DFT results

InSiTe<sub>3</sub> in P-31m, #162 | rev-vdW-DF2 | magnetic moment per atom 0.00 μ_B/atom